Computed values

Compound & Symmetry & Case & Method & Computed widest gap in the density of states around E_F [eV] & Computed occupied-unoccupied gap [eV] \\
\hline
gallium aluminum arsenide (Ga₂AlAs₃) & Pm, #6 & neutral missing Al atom (site 2 of 2), 24-atom supercell & PBE & 0.426 & 0.000 \\